Relaxed structures from a DFT study of S substituting for Sc at the coincidence interface of Al3Sc(111) with N-terminated wurtzite AlN(000-1)

They can include metastable forms and reference structures, such as a clean host or a free molecule. Learned potentials proposed many of the starting structures, and made any amorphous part.

A slab (Al133N52SSc26, net moment 6.4 μB), relaxed in r2SCAN with the first 42 atoms held:
212
Lattice="11.5584 0 0 -5.7792 10.0099 0 0 0 37.7" pbc="T T F"
N 8.093 0.797 13.529
N -0.288 1.554 13.53
Al 9.463 2.091 13.466
N 9.018 3.924 13.533
N 5.02 0.044 13.587
N 2.839 2.342 13.647
N 5.932 3.157 13.574
N 0.586 4.606 13.583
N 3.678 5.422 13.57
N 6.767 6.238 13.65
N -1.651 6.96 13.588
N 1.432 7.695 13.643
N 4.521 8.515 13.576
N -3.883 9.276 13.588
Al 3.24 0.523 14.183
Al 6.345 1.363 14.18
Al 1.031 2.829 14.208
Al 4.173 3.673 14.19
Al 7.252 4.425 14.202
Al -1.172 5.153 14.186
Al 1.919 5.875 14.188
Al 4.947 6.727 14.184
Al -3.413 7.491 14.183
Al -0.34 8.261 14.179
Al 2.761 9.023 14.195
Al 5.872 9.765 14.184
Al -2.12 7.066 16.731
Al -3.563 9.593 16.725
Al -0.656 9.577 16.728
Al 6.552 2.018 16.8
Al 0.74 2.106 16.828
Sc 3.612 2.074 16.824
Al 5.075 4.538 16.765
Al 7.989 4.525 16.83
Al -0.712 4.599 16.801
Al 2.209 4.629 16.763
Sc 6.587 7.032 16.822
Sc 0.801 7.121 16.827
Al 3.72 7.064 16.758
Al 2.271 9.589 16.826
Al 5.16 9.605 16.795
Sc 9.444 2.069 16.915
N 3.24 0.551 6.542
N 4.124 3.631 6.534
N 1.892 5.927 6.541
N 5.008 6.716 6.501
N -3.433 7.481 6.543
N -0.328 8.249 6.52
N 6.351 1.312 6.553
N 0.997 2.846 6.59
N 7.237 4.399 6.555
N -1.214 5.17 6.566
N 2.786 9.017 6.561
N 5.895 9.795 6.616
Al 5.07 0.016 6.836
N 9.461 2.09 6.815
Al 0.518 4.604 6.85
Al -1.601 6.952 6.843
Al 4.616 8.488 6.845
Al 8.087 0.833 6.874
Al -0.296 1.562 6.86
Al 2.733 2.363 6.863
Al 5.917 3.054 6.857
Al 9.06 3.909 6.876
Al 3.72 5.473 6.853
Al 6.728 6.217 6.852
Al 1.393 7.744 6.859
Al -3.929 9.295 6.878
N 4.982 0.037 8.81
Al 9.452 2.083 8.834
N 2.842 2.329 8.798
N 5.895 3.166 8.798
N 0.59 4.684 8.816
N 3.657 5.402 8.8
N 6.806 6.215 8.794
N -1.682 6.985 8.814
N 1.465 7.715 8.797
N 4.523 8.494 8.816
N -3.842 9.263 8.815
N 8.103 0.757 8.889
N 8.976 3.917 8.889
N -0.308 1.581 8.966
Al 6.318 1.326 9.184
Al 1.042 2.874 9.186
Al -1.202 5.192 9.195
Al 5 6.709 9.204
Al -0.334 8.254 9.206
Al 5.893 9.767 9.172
Al 3.244 0.542 9.295
Al 4.125 3.63 9.288
Al 7.218 4.434 9.29
Al 1.899 5.936 9.291
Al -3.424 7.479 9.295
Al 2.779 8.988 9.295
N 6.309 1.343 11.149
N 3.227 0.55 11.217
N 1.07 2.87 11.162
N 4.128 3.632 11.204
N 7.208 4.443 11.202
N -1.182 5.19 11.159
N 1.904 5.94 11.21
N 5.007 6.704 11.17
N -3.436 7.475 11.218
N -0.318 8.253 11.18
N 2.762 8.982 11.209
N 5.908 9.738 11.151
Al 8.073 0.78 11.544
Al -0.274 1.557 11.459
N 9.448 2.096 11.455
Al 5.014 0.041 11.64
Al 9.009 3.947 11.551
Al 0.578 4.636 11.643
Al -1.644 6.965 11.643
Al 4.556 8.501 11.638
Al 2.809 2.349 11.678
Al 5.908 3.131 11.657
Al 3.682 5.429 11.652
Al 6.768 6.224 11.681
Al 1.435 7.714 11.678
Al -3.892 9.273 11.656
Al 5.119 2.896 19.149
Sc 0.804 0.43 19.222
Al 3.676 0.39 19.167
Sc 6.567 0.367 19.224
Al 9.469 0.385 19.203
Al -0.663 2.933 19.205
Al 2.206 2.935 19.17
Al 7.975 2.897 19.204
Sc -2.147 5.42 19.226
Al 0.765 5.408 19.152
Sc 3.669 5.41 19.225
Al 6.543 5.382 19.171
Al -3.547 7.926 19.166
Al -0.684 7.913 19.167
Al 2.255 7.91 19.171
Al 5.121 7.923 19.151
Sc -2.112 8.745 21.542
Al -0.655 1.238 21.57
Al 2.224 1.243 21.558
Al 5.114 1.232 21.554
Al 8.001 1.231 21.574
Al -2.115 3.746 21.573
Al 3.665 3.745 21.558
Sc 6.546 3.737 21.55
Sc 0.781 3.752 21.55
Al -3.56 6.241 21.561
Al -0.671 6.246 21.563
Al 2.233 6.244 21.563
Al 5.112 6.24 21.563
Al -4.996 8.749 21.555
Al 0.785 8.74 21.558
Sc 3.677 8.74 21.55
Al 0.78 2.076 23.924
Sc 3.667 2.08 23.917
Al 6.564 2.083 23.926
Sc 9.455 2.069 23.945
Al -0.661 4.574 23.93
Al 2.232 4.583 23.921
Al 5.112 4.579 23.924
Al 8.008 4.575 23.922
Al -2.107 7.075 23.917
Sc 0.792 7.082 23.932
Al 3.671 7.08 23.933
Sc 6.556 7.076 23.925
Al -3.557 9.579 23.907
Al -0.655 9.588 23.902
Al 2.235 9.577 23.934
Al 5.118 9.581 23.921
Al 3.677 0.401 26.241
Al -0.667 7.922 26.246
Sc 0.784 0.394 26.284
Sc 6.572 0.417 26.276
Al 9.459 0.397 26.317
Al -0.674 2.897 26.329
Al 2.226 2.902 26.284
Al 5.118 2.906 26.285
Al 8.002 2.924 26.283
Sc -2.094 5.404 26.288
Al 0.79 5.414 26.29
Sc 3.665 5.413 26.31
Al 6.571 5.393 26.281
Al -3.562 7.889 26.27
Al 2.213 7.921 26.341
Al 5.102 7.911 26.3
Al 5.084 1.234 28.571
Sc 0.801 3.738 28.61
Al -0.591 6.355 28.633
Sc -2.117 8.766 28.559
Al 2.215 1.209 28.657
Al 8.1 1.347 28.68
Sc 6.566 3.742 28.663
Al 3.671 3.778 28.711
Al -3.514 6.205 28.658
Al 5.132 6.222 28.66
Al -4.98 8.73 28.657
Al 0.741 8.786 28.749
Sc 3.678 8.752 28.676
Al -0.653 1.253 28.806
Al 2.197 6.251 28.83
Al -2.056 3.759 28.861
S 1.996 9.719 30.539
Al 6.483 1.703 30.806
Al -2.069 6.989 30.9
Al 0.874 1.928 31.017
Sc 3.74 1.948 30.992
Al -0.277 5.06 30.955
Al 3.797 6.942 30.985
Sc 6.618 6.937 31
Al -3.568 9.471 31.019
Al 5.333 9.495 31.017
Al 2.293 4.495 31.128
Al 4.975 4.55 31.106

A slab (Al133N52SSc26, net moment 6.4 μB), relaxed in r2SCAN with the first 42 atoms held:
212
Lattice="11.5584 0 0 -5.7792 10.0099 0 0 0 37.7" pbc="T T F"
N 8.093 0.797 13.529
N -0.288 1.554 13.53
Al 9.463 2.091 13.466
N 9.018 3.924 13.533
N 5.02 0.044 13.587
N 2.839 2.342 13.647
N 5.932 3.157 13.574
N 0.586 4.606 13.583
N 3.678 5.422 13.57
N 6.767 6.238 13.65
N -1.651 6.96 13.588
N 1.432 7.695 13.643
N 4.521 8.515 13.576
N -3.883 9.276 13.588
Al 3.24 0.523 14.183
Al 6.345 1.363 14.18
Al 1.031 2.829 14.208
Al 4.173 3.673 14.19
Al 7.252 4.425 14.202
Al -1.172 5.153 14.186
Al 1.919 5.875 14.188
Al 4.947 6.727 14.184
Al -3.413 7.491 14.183
Al -0.34 8.261 14.179
Al 2.761 9.023 14.195
Al 5.872 9.765 14.184
Al -2.12 7.066 16.731
Al -3.563 9.593 16.725
Al -0.656 9.577 16.728
Al 6.552 2.018 16.8
Al 0.74 2.106 16.828
Sc 3.612 2.074 16.824
Al 5.075 4.538 16.765
Al 7.989 4.525 16.83
Al -0.712 4.599 16.801
Al 2.209 4.629 16.763
Sc 6.587 7.032 16.822
Sc 0.801 7.121 16.827
Al 3.72 7.064 16.758
Al 2.271 9.589 16.826
Al 5.16 9.605 16.795
Sc 9.444 2.069 16.915
N 3.24 0.551 6.542
N 4.124 3.631 6.534
N 1.892 5.927 6.54
N 5.008 6.716 6.501
N -3.433 7.481 6.542
N -0.328 8.249 6.52
N 6.351 1.312 6.553
N 0.998 2.846 6.59
N 7.237 4.399 6.554
N -1.214 5.17 6.565
N 2.786 9.017 6.559
N 5.895 9.795 6.616
Al 5.07 0.016 6.835
N 9.461 2.09 6.814
Al 0.518 4.604 6.849
Al -1.601 6.952 6.842
Al 4.616 8.488 6.845
Al 8.087 0.833 6.873
Al -0.296 1.562 6.859
Al 2.733 2.363 6.863
Al 5.918 3.054 6.857
Al 9.06 3.91 6.875
Al 3.72 5.473 6.853
Al 6.728 6.217 6.851
Al 1.393 7.745 6.859
Al -3.929 9.295 6.878
N 4.981 0.037 8.81
Al 9.452 2.083 8.833
N 2.843 2.329 8.798
N 5.895 3.166 8.797
N 0.59 4.684 8.816
N 3.657 5.402 8.799
N 6.806 6.215 8.793
N -1.682 6.985 8.814
N 1.465 7.715 8.797
N 4.523 8.494 8.816
N -3.842 9.263 8.815
N 8.104 0.757 8.889
N 8.976 3.917 8.888
N -0.308 1.581 8.966
Al 6.319 1.327 9.183
Al 1.042 2.875 9.185
Al -1.202 5.192 9.195
Al 5 6.709 9.203
Al -0.334 8.254 9.205
Al 5.893 9.766 9.172
Al 3.244 0.541 9.296
Al 4.125 3.63 9.287
Al 7.218 4.434 9.29
Al 1.899 5.936 9.291
Al -3.424 7.479 9.295
Al 2.779 8.988 9.296
N 6.309 1.343 11.149
N 3.227 0.55 11.217
N 1.07 2.87 11.162
N 4.128 3.632 11.203
N 7.208 4.443 11.202
N -1.182 5.19 11.159
N 1.904 5.94 11.21
N 5.007 6.704 11.169
N -3.436 7.475 11.218
N -0.318 8.253 11.18
N 2.762 8.981 11.209
N 5.908 9.738 11.151
Al 8.073 0.78 11.544
Al -0.274 1.557 11.459
N 9.448 2.096 11.456
Al 5.014 0.041 11.64
Al 9.009 3.948 11.551
Al 0.578 4.636 11.643
Al -1.644 6.965 11.643
Al 4.556 8.501 11.639
Al 2.809 2.349 11.678
Al 5.908 3.131 11.656
Al 3.682 5.429 11.652
Al 6.768 6.224 11.681
Al 1.436 7.714 11.678
Al -3.891 9.273 11.657
Sc 0.805 0.429 19.221
Al 3.675 0.388 19.168
Sc 6.568 0.367 19.22
Al 9.471 0.385 19.203
Al -0.662 2.932 19.206
Al 2.206 2.934 19.171
Al 5.119 2.895 19.152
Al 7.975 2.897 19.205
Sc -2.148 5.419 19.224
Al 0.766 5.408 19.152
Sc 3.67 5.41 19.224
Al 6.543 5.382 19.173
Al -3.548 7.926 19.17
Al -0.683 7.912 19.168
Al 2.256 7.909 19.17
Al 5.121 7.923 19.151
Al 5.113 1.232 21.549
Al -0.654 1.238 21.567
Al 2.224 1.241 21.555
Al 8.005 1.233 21.566
Al -2.115 3.75 21.572
Al 3.667 3.745 21.556
Sc 6.548 3.732 21.557
Sc 0.781 3.754 21.552
Al -3.561 6.242 21.564
Al -0.672 6.245 21.553
Al 2.233 6.241 21.557
Al 5.117 6.24 21.564
Al -4.995 8.746 21.558
Sc -2.107 8.745 21.55
Al 0.783 8.74 21.552
Sc 3.675 8.739 21.555
Al 0.781 2.072 23.916
Sc 3.669 2.072 23.915
Al 6.563 2.079 23.936
Sc 9.455 2.075 23.94
Al -0.665 4.576 23.93
Al 2.233 4.578 23.922
Al 5.114 4.58 23.923
Al 8.004 4.576 23.928
Al -2.115 7.073 23.918
Sc 0.782 7.078 23.911
Al 3.679 7.069 23.918
Al -3.561 9.576 23.907
Al -0.659 9.583 23.914
Al 2.23 9.582 23.929
Al 5.118 9.578 23.917
Sc 6.562 7.075 23.951
Sc 0.781 0.396 26.255
Al 3.659 0.381 26.254
Sc 6.573 0.416 26.274
Al 9.469 0.417 26.31
Al -0.677 2.904 26.328
Al 2.239 2.895 26.289
Al 5.125 2.931 26.272
Al 8.005 2.926 26.327
Sc -2.111 5.408 26.276
Al 0.788 5.43 26.286
Sc 3.674 5.412 26.288
Al 6.56 5.39 26.334
Al -3.554 7.899 26.328
Al -0.673 7.908 26.259
Al 2.245 7.909 26.267
Al 5.119 7.909 26.321
Al 4.983 1.31 28.473
Al 0.794 8.633 28.488
Sc 0.809 3.752 28.62
Al -0.637 6.254 28.614
Al -0.65 1.243 28.734
Al 2.209 1.208 28.663
Al 8.187 1.362 28.672
Al 3.67 3.791 28.68
Al 2.274 6.24 28.694
Al 5.151 6.249 28.747
Al 7.954 6.22 28.739
Al -4.985 8.715 28.704
Sc -2.053 8.754 28.695
Sc 3.64 8.767 28.682
Sc 6.526 3.674 28.762
Al -2.093 3.781 28.805
Al 6.459 0.396 30.463
Sc 3.847 2.041 30.94
Al -2.141 6.856 30.885
Al 5.225 9.586 30.883
Al 0.901 2.02 31.04
Al -0.495 4.702 30.995
Sc 0.778 7.278 30.952
Al -3.65 9.589 30.991
Al 2.261 4.636 31.13
Al 3.804 7.16 31.087
Al 5.067 4.658 31.158
S 5.414 6.433 32.482

A slab (Al133N52SSc26, net moment 6.4 μB), relaxed in r2SCAN with the first 42 atoms held:
212
Lattice="11.5584 0 0 -5.7792 10.0099 0 0 0 37.7" pbc="T T F"
N 8.093 0.797 13.529
N -0.288 1.554 13.53
Al 9.463 2.091 13.466
N 9.018 3.924 13.533
N 5.02 0.044 13.587
N 2.839 2.342 13.647
N 5.932 3.157 13.574
N 0.586 4.606 13.583
N 3.678 5.422 13.57
N 6.767 6.238 13.65
N -1.651 6.96 13.588
N 1.432 7.695 13.643
N 4.521 8.515 13.576
N -3.883 9.276 13.588
Al 3.24 0.523 14.183
Al 6.345 1.363 14.18
Al 1.031 2.829 14.208
Al 4.173 3.673 14.19
Al 7.252 4.425 14.202
Al -1.172 5.153 14.186
Al 1.919 5.875 14.188
Al 4.947 6.727 14.184
Al -3.413 7.491 14.183
Al -0.34 8.261 14.179
Al 2.761 9.023 14.195
Al 5.872 9.765 14.184
Al -2.12 7.066 16.731
Al -3.563 9.593 16.725
Al -0.656 9.577 16.728
Al 6.552 2.018 16.8
Al 0.74 2.106 16.828
Sc 3.612 2.074 16.824
Al 5.075 4.538 16.765
Al 7.989 4.525 16.83
Al -0.712 4.599 16.801
Al 2.209 4.629 16.763
Sc 6.587 7.032 16.822
Sc 0.801 7.121 16.827
Al 3.72 7.064 16.758
Al 2.271 9.589 16.826
Al 5.16 9.605 16.795
Sc 9.444 2.069 16.915
N 3.24 0.551 6.542
N 4.124 3.631 6.534
N 1.892 5.927 6.54
N 5.008 6.716 6.501
N -3.433 7.481 6.542
N -0.328 8.248 6.52
N 6.351 1.312 6.553
N 0.998 2.846 6.59
N 7.237 4.399 6.554
N -1.214 5.17 6.565
N 2.786 9.017 6.56
N 5.895 9.795 6.615
Al 5.07 0.016 6.835
N 9.461 2.09 6.814
Al 0.519 4.604 6.849
Al -1.601 6.952 6.843
Al 4.616 8.488 6.845
Al 8.087 0.833 6.873
Al -0.296 1.562 6.859
Al 2.733 2.362 6.863
Al 5.918 3.053 6.857
Al 9.06 3.909 6.875
Al 3.72 5.473 6.853
Al 6.728 6.217 6.851
Al 1.393 7.744 6.859
Al -3.929 9.295 6.878
N 4.981 0.037 8.81
Al 9.452 2.083 8.833
N 2.843 2.329 8.798
N 5.895 3.166 8.797
N 0.59 4.684 8.816
N 3.657 5.402 8.799
N 6.806 6.215 8.793
N -1.682 6.985 8.814
N 1.465 7.715 8.797
N 4.523 8.494 8.816
N -3.842 9.263 8.815
N 8.104 0.757 8.889
N 8.976 3.917 8.888
N -0.308 1.581 8.966
Al 6.318 1.326 9.183
Al 1.042 2.874 9.185
Al -1.202 5.192 9.196
Al 5 6.709 9.203
Al -0.334 8.254 9.205
Al 5.893 9.766 9.172
Al 3.244 0.541 9.295
Al 4.125 3.63 9.287
Al 7.218 4.434 9.29
Al 1.899 5.936 9.291
Al -3.424 7.479 9.295
Al 2.779 8.988 9.295
N 6.309 1.343 11.149
N 3.227 0.55 11.217
N 1.07 2.87 11.162
N 4.128 3.632 11.203
N 7.208 4.443 11.202
N -1.182 5.19 11.159
N 1.904 5.939 11.21
N 5.007 6.704 11.169
N -3.436 7.475 11.218
N -0.317 8.253 11.18
N 2.762 8.981 11.209
N 5.908 9.738 11.151
Al 8.073 0.78 11.543
Al -0.274 1.557 11.459
N 9.448 2.096 11.456
Al 5.015 0.04 11.64
Al 9.009 3.947 11.551
Al 0.578 4.636 11.643
Al -1.644 6.965 11.643
Al 4.556 8.501 11.639
Al 2.809 2.349 11.678
Al 5.908 3.13 11.656
Al 3.682 5.429 11.652
Al 6.768 6.224 11.681
Al 1.435 7.714 11.678
Al -3.891 9.273 11.656
Sc 0.806 0.429 19.223
Al 3.676 0.389 19.169
Sc 6.567 0.369 19.221
Al 9.472 0.383 19.202
Al -0.661 2.932 19.204
Al 2.208 2.933 19.172
Al 5.119 2.895 19.151
Al 7.977 2.897 19.205
Sc -2.148 5.419 19.222
Al 0.766 5.408 19.15
Sc 3.67 5.409 19.223
Al 6.543 5.382 19.172
Al -3.548 7.926 19.171
Al -0.683 7.912 19.168
Al 2.255 7.909 19.17
Al 5.121 7.923 19.151
Sc -2.108 8.745 21.55
Al -0.652 1.238 21.569
Al 2.224 1.243 21.563
Al 5.112 1.235 21.553
Al 8.004 1.233 21.566
Al -2.115 3.749 21.569
Al 3.666 3.745 21.56
Sc 6.549 3.733 21.555
Sc 0.781 3.753 21.55
Al -3.562 6.241 21.562
Al -0.671 6.245 21.551
Al 2.234 6.242 21.553
Al 5.117 6.237 21.562
Al -4.993 8.749 21.562
Al 0.784 8.743 21.553
Sc 3.678 8.74 21.552
Al 0.782 2.072 23.926
Sc 3.668 2.078 23.931
Al 6.56 2.085 23.937
Sc 9.457 2.077 23.933
Al -0.66 4.569 23.932
Al 2.229 4.576 23.919
Al 5.113 4.571 23.927
Al 8.003 4.572 23.926
Al -2.111 7.068 23.909
Sc 0.783 7.075 23.906
Al 3.679 7.067 23.909
Sc 6.563 7.07 23.945
Al -3.555 9.58 23.918
Al -0.659 9.588 23.911
Al 2.229 9.587 23.92
Al 5.121 9.579 23.922
Al -0.672 7.925 26.239
Al 2.249 7.922 26.236
Sc 0.773 0.393 26.286
Al 3.666 0.409 26.282
Sc 6.562 0.427 26.263
Al 9.458 0.426 26.295
Al -0.683 2.896 26.328
Al 2.223 2.897 26.307
Al 5.111 2.917 26.325
Al 7.999 2.922 26.324
Sc -2.103 5.407 26.285
Al 0.79 5.424 26.28
Sc 3.672 5.403 26.29
Al 6.562 5.377 26.315
Al -3.542 7.906 26.3
Al 5.119 7.905 26.298
Al 0.8 8.667 28.441
Al 4.971 1.333 28.629
Sc 0.778 3.761 28.623
Al -0.632 6.279 28.627
Al 2.245 6.269 28.645
Al -4.964 8.709 28.642
Sc -2.048 8.75 28.637
Sc 3.651 8.762 28.623
Al 2.244 1.211 28.687
Al 8.147 1.343 28.65
Al -3.5 6.201 28.688
Al 5.098 6.21 28.684
Al -0.653 1.217 28.837
Al -2.08 3.738 28.807
Al 3.638 3.728 28.834
Sc 6.55 3.73 28.767
Al 6.519 0.328 30.493
Sc 0.815 7.41 30.939
Al 5.289 9.452 30.925
Al 0.971 2.152 30.96
Al -0.447 4.811 31.006
Al 2.231 4.828 31.013
Sc 6.616 6.923 31.006
Al -2.085 6.981 30.952
Al 3.747 7.049 31.006
Al 4.94 4.635 31.055
Al -3.55 9.516 31.106
S 2.368 1.31 32.469

A slab (Al133N52SSc26, net moment 8.3 μB), relaxed in r2SCAN with the first 42 atoms held:
212
Lattice="11.5584 0 0 -5.7792 10.0099 0 0 0 37.7" pbc="T T F"
N 8.093 0.797 13.529
N -0.288 1.554 13.53
Al 9.463 2.091 13.466
N 9.018 3.924 13.533
N 5.02 0.044 13.587
N 2.839 2.342 13.647
N 5.932 3.157 13.574
N 0.586 4.606 13.583
N 3.678 5.422 13.57
N 6.767 6.238 13.65
N -1.651 6.96 13.588
N 1.432 7.695 13.643
N 4.521 8.515 13.576
N -3.883 9.276 13.588
Al 3.24 0.523 14.183
Al 6.345 1.363 14.18
Al 1.031 2.829 14.208
Al 4.173 3.673 14.19
Al 7.252 4.425 14.202
Al -1.172 5.153 14.186
Al 1.919 5.875 14.188
Al 4.947 6.727 14.184
Al -3.413 7.491 14.183
Al -0.34 8.261 14.179
Al 2.761 9.023 14.195
Al 5.872 9.765 14.184
Al -2.12 7.066 16.731
Al -3.563 9.593 16.725
Al -0.656 9.577 16.728
Al 6.552 2.018 16.8
Al 0.74 2.106 16.828
Sc 3.612 2.074 16.824
Al 5.075 4.538 16.765
Al 7.989 4.525 16.83
Al -0.712 4.599 16.801
Al 2.209 4.629 16.763
Sc 6.587 7.032 16.822
Sc 0.801 7.121 16.827
Al 3.72 7.064 16.758
Al 2.271 9.589 16.826
Al 5.16 9.605 16.795
Sc 9.444 2.069 16.915
S 5.058 0.02 4.448
N 4.12 3.63 6.528
N 7.237 4.402 6.547
N 1.893 5.927 6.534
N 5.006 6.712 6.503
N -3.437 7.482 6.534
N -0.33 8.246 6.542
N 2.791 9.014 6.545
N 3.23 0.551 6.554
N 6.35 1.312 6.561
N 1 2.849 6.572
N -1.215 5.167 6.562
N 5.895 9.792 6.596
N 9.461 2.09 6.799
Al 2.745 2.325 6.837
Al 5.912 3.079 6.85
Al 0.516 4.609 6.844
Al 6.729 6.215 6.845
Al -1.623 6.936 6.838
Al 4.619 8.483 6.838
Al -3.903 9.316 6.847
Al 5.002 0.031 6.852
Al 8.106 0.822 6.863
Al -0.296 1.561 6.851
Al 9.055 3.91 6.862
Al 3.719 5.47 6.85
Al 1.413 7.742 6.851
N 5.009 0.032 8.838
Al 9.456 2.084 8.82
N 2.831 2.346 8.795
N 5.897 3.146 8.789
N 0.594 4.677 8.81
N 3.66 5.403 8.797
N 6.807 6.21 8.79
N -1.673 6.994 8.805
N 1.459 7.713 8.786
N 4.524 8.5 8.81
N -3.859 9.253 8.81
N 8.097 0.76 8.866
N -0.3 1.58 8.932
N 8.978 3.913 8.884
Al 3.245 0.54 9.241
Al 6.319 1.318 9.228
Al 1.046 2.873 9.202
Al -1.201 5.192 9.182
Al 5.003 6.71 9.195
Al -0.331 8.259 9.237
Al 5.898 9.766 9.183
Al 4.121 3.626 9.282
Al 7.219 4.428 9.28
Al 1.901 5.932 9.287
Al -3.426 7.482 9.289
Al 2.776 8.99 9.287
N 3.225 0.55 11.197
N 6.317 1.345 11.168
N 1.064 2.867 11.168
N 4.132 3.632 11.2
N 7.208 4.44 11.196
N -1.181 5.189 11.152
N 1.905 5.939 11.205
N 5.007 6.706 11.165
N -3.434 7.473 11.215
N -0.315 8.246 11.193
N 2.76 8.982 11.202
N 5.905 9.743 11.155
Al -0.27 1.555 11.493
N 9.452 2.091 11.455
Al 9.01 3.945 11.545
Al 5.008 0.041 11.631
Al 8.077 0.777 11.561
Al 0.576 4.636 11.644
Al 3.684 5.428 11.65
Al -1.646 6.961 11.647
Al 4.556 8.501 11.638
Al -3.887 9.275 11.647
Al 2.812 2.344 11.669
Al 5.909 3.134 11.662
Al 6.769 6.223 11.677
Al 1.438 7.711 11.685
Sc 0.805 0.428 19.222
Al 3.675 0.389 19.169
Sc 6.567 0.368 19.219
Al 9.471 0.385 19.202
Al -0.662 2.932 19.205
Al 2.206 2.934 19.171
Al 5.118 2.895 19.152
Al 7.976 2.897 19.205
Sc -2.148 5.419 19.224
Al 0.766 5.409 19.151
Sc 3.67 5.41 19.224
Al 6.543 5.381 19.173
Al -3.547 7.926 19.17
Al -0.684 7.912 19.168
Al 2.255 7.908 19.169
Al 5.121 7.923 19.15
Al 5.111 1.234 21.549
Sc -2.107 8.745 21.55
Sc 3.675 8.739 21.55
Al -0.654 1.239 21.568
Al 2.223 1.242 21.559
Al 8.004 1.233 21.565
Al -2.115 3.749 21.571
Al 3.665 3.745 21.558
Sc 6.547 3.733 21.556
Sc 0.78 3.753 21.552
Al -3.561 6.241 21.564
Al -0.672 6.244 21.554
Al 2.232 6.241 21.556
Al 5.117 6.239 21.565
Al -4.995 8.748 21.561
Al 0.783 8.741 21.551
Al 0.778 2.074 23.922
Sc 3.667 2.077 23.922
Al 6.562 2.084 23.931
Sc 9.454 2.074 23.938
Al -0.662 4.571 23.937
Al 2.229 4.579 23.923
Al 5.113 4.58 23.924
Al 8.005 4.574 23.93
Al -2.113 7.07 23.916
Sc 0.783 7.076 23.911
Al 3.679 7.069 23.913
Al -3.562 9.579 23.908
Al -0.66 9.585 23.908
Al 2.231 9.583 23.922
Al 5.119 9.58 23.917
Sc 6.562 7.072 23.95
Al 3.66 0.388 26.249
Al -0.675 7.912 26.246
Sc 0.777 0.404 26.271
Sc 6.569 0.42 26.256
Al 9.465 0.42 26.302
Al -0.684 2.899 26.338
Al 2.226 2.903 26.297
Al 5.123 2.936 26.283
Al 8.004 2.925 26.323
Sc -2.105 5.405 26.283
Al 0.788 5.418 26.285
Sc 3.678 5.418 26.294
Al 6.568 5.384 26.333
Al -3.55 7.899 26.316
Al 2.24 7.908 26.257
Al 5.116 7.913 26.304
Al 4.995 1.301 28.474
Al 0.78 8.653 28.467
Sc 0.793 3.743 28.644
Al -0.636 6.267 28.625
Sc 3.633 8.759 28.628
Al 2.215 1.205 28.68
Al 8.178 1.356 28.662
Al 3.669 3.79 28.701
Al -3.587 6.225 28.743
Al 2.261 6.249 28.691
Al -4.979 8.704 28.66
Sc -2.053 8.762 28.657
Al -0.651 1.203 28.833
Sc 6.534 3.681 28.766
Al -2.09 3.775 28.822
Al 5.165 6.257 28.79
Al 6.453 0.386 30.468
Al -2.134 6.929 30.892
Sc 0.783 7.316 30.941
Al 5.276 9.348 30.913
Al 0.937 1.97 31.049
Sc 3.848 2.006 30.955
Al -0.51 4.754 31.011
Al 3.722 7.034 30.975
Al -3.656 9.484 31.003
Al 4.949 4.646 31.055
Al 2.251 4.634 31.15
